DFT results

| Compound | Space group | Functional | Hole effective mass along the b axis [mₑ] | Hole effective mass along the a axis [mₑ] | out-of-plane hole effective mass (⊥ ab) [mₑ] |
|---|---|---|---|---|---|
| monoclinic RbTlWS4 | P21/m, No. 11 | r²SCAN+rVV10 | 0.69 | 2.5 | 18 |